K2ZnSnO4 [I-4, No. 82] was studied in r2SCAN meta-GGA, where its ab-plane effective electron mass equals 0.42 m0 and its electron effective mass along c equals 0.38 m0.
Ba3Sc2NpO9 [P-3m1, No. 164] was studied in r2SCAN meta-GGA, where its ab-plane effective electron mass equals 19 m0 and its electron effective mass along c equals 39 m0.
Within r2SCAN meta-GGA, Rb3K2ReO6 [C2/m, No. 12] is found to have a me* (6° from [101]) of 1.3 m0, a me* (6° from [10−1]) of 1.7 m0 and an electron mass parallel to the b-axis of 1.9 m0.
Within r2SCAN meta-GGA, Rb2SrPuO4 [P2/m, No. 10] is found to have an effective electron mass at 17° to the a direction of 2.2 m0, an electron mass parallel to the b-axis of 6.4 m0 and an electron effective mass in a direction tilted 17 degrees from the perpendicular to the ab plane of 8.2 m0.
Within r2SCAN meta-GGA, Cs3Rb3Zn2O5 [Cm, No. 8] is found to have a me* (10° from [101]) of 0.39 m0, an electron mass parallel to the b-axis of 0.40 m0 and a me* (8° from [10−1]) of 0.50 m0.
Within r2SCAN meta-GGA, In6Sn8S19 [P1] is found to have an electron effective mass along the a axis of 0.37 m0, an electron effective mass along a direction 12° from [001] of 1.3 m0 and an effective mass of electrons (10° from the normal to the a–c plane) of 3.1 m0.
C19H14O2 [P-1, No. 2] was studied in r2SCAN+rVV10, where its effective electron mass at 8° to the a direction equals 1.2 m0, its effective mass of electrons (8° from the normal to the a–c plane) equals 2.2 m0 and its electron effective mass in a direction tilted 2 degrees from the perpendicular to the ab plane equals 7.2 m0.
Ba2Al2O5 [Imma, No. 74] was studied in r2SCAN meta-GGA, where its electron mass parallel to the b-axis equals 0.42 m0, its electron effective mass along c equals 0.52 m0 and its electron effective mass along the a axis equals 0.59 m0.
Ag2TiI6O18 [R-3, No. 148] was studied in r2SCAN meta-GGA, where its ab-plane effective electron mass equals 1.9 m0 and its electron effective mass along c equals 4.0 m0.
Within r2SCAN meta-GGA, Na2InO2F [Pmmn, No. 59] is found to have an electron effective mass along the a axis of 0.33 m0, an electron mass parallel to the b-axis of 0.42 m0 and an electron effective mass along c of 0.81 m0.
Within r2SCAN+U, Ca4VF10 [C2/m] is found to have an electron mass parallel to the b-axis of 2.1 m0.
Ba2MgS3 [Pnma, No. 62] was studied in r2SCAN+rVV10, where its electron mass parallel to the b-axis equals 0.38 m0, its electron effective mass along the a axis equals 0.53 m0 and its electron effective mass along c equals 0.68 m0.
Within r2SCAN+rVV10, K3ErBi2S6 [C2/m, No. 12] is found to have an electron effective mass along the a axis of 0.41 m0, an electron mass parallel to the b-axis of 0.42 m0 and an effective mass of electrons along the ab-plane normal of 17 m0.
Within r2SCAN+rVV10, Tl2HgSiSe4 [I-42m] is found to have an ab-plane effective electron mass of 0.69 m0 and an electron effective mass along c of 0.34 m0.
Within r2SCAN meta-GGA, BaF2 [P-62m, No. 189] is found to have an ab-plane effective electron mass of 0.88 m0 and an electron effective mass along c of 0.40 m0.
K6Cd2O5 [Cm] was studied in r2SCAN meta-GGA, where its effective mass of electrons in the [10−1] direction equals 0.47 m0, its electron mass parallel to the b-axis equals 0.50 m0 and its effective mass of electrons in the [101] direction equals 0.63 m0.
Within r2SCAN+rVV10, BiTiAsO5 [P-1, No. 2] is found to have a me* (19° from [101]) of 0.91 m0, a me* (6° from [10−1]) of 2.1 m0 and an effective mass of electrons (5° from the normal to the a–c plane) of 2.5 m0.
Within r2SCAN meta-GGA, K3Cu3Th2S7 [Cmcm] is found to have an electron effective mass along the a axis of 0.74 m0, an electron mass parallel to the b-axis of 1.2 m0 and an electron effective mass along c of 20 m0.
Fr3BeH5 [I4/mcm] was studied in r2SCAN meta-GGA, where its ab-plane effective electron mass equals 0.83 m0 and its electron effective mass along c equals 0.64 m0.
Cs5Tc2N6 [C2/c] was studied in r2SCAN+rVV10, where its electron effective mass along the a axis equals 33 m0.
Within r2SCAN+rVV10, Sr4PbTe5 [I4/mmm, No. 139] is found to have an ab-plane effective electron mass of 0.15 m0.
K2LiPS4 [Fddd, No. 70] was studied in r2SCAN+rVV10, where its electron effective mass along the a axis equals 1.1 m0, its electron effective mass along c equals 1.6 m0 and its electron mass parallel to the b-axis equals 2.7 m0.
Li2CrO2 [Immm] was studied in r2SCAN+U, where its electron mass parallel to the b-axis equals 0.49 m0, its electron effective mass along the a axis equals 10 m0 and its electron effective mass along c equals 18 m0.
AgInSeS [I2_12_12_1, No. 24] was studied in r2SCAN+rVV10, where its electron effective mass along c equals 0.10 m0, its electron effective mass along the a axis equals 0.11 m0 and its electron mass parallel to the b-axis equals 0.13 m0.